perovskite SrTiO3 with 4 Ba for Sr in 8 formula units, one quasi-random cell, (001) film clamped to the lattice of SrVO3, space group P42mc, pseudocubic axes a ≤ b by PBEsol (remark: not checked against measurements; for one orientation of the dopants; the cell is polar, so this may be a frozen ferroelectric's response; omits the quantum motion that keeps real SrTiO3 non-polar; includes local shifts around the defects) → ionic polarization P$_{ion}$ (nominal charges) 41.5 μC/cm2